Simulation summary

crystal & symmetry & case & method & remark & result \\
\hline
ordered Hf$_{0.5}$Zr$_{0.5}$O$_2$ & Pc, no. 7 & point defect Al$_\text{Hf}$, polar orthorhombic phase, Hf and Zr in alternate (001) planes, charge 0, spin 1/2, about C1 symmetry, nucleus: O with 1 Al at 1.97 Å, 1 Zr at 2.40 Å and 1 Hf at 2.44 Å, with the most spin & HSE06 & a lower, rearranged state exists & p contribution to the site's PAW-sphere spin magnetisation 0.668 electrons \\
outward diffusion of H at the Ru/Si-terminated CsCl-type RuSi(110) surface & - & H coverage 9.6 atoms/nm² (7 per cell), most weakly bound atom moving from its most stable subsurface site (depth ≤ 2.15 Å) to its most stable surface site, the rest staying adsorbed & RPBE on rescaled rev-vdW-DF2 geometries & not checked against measurements & overall electronic energy barrier (w/o ZPVE) 0.02 eV \\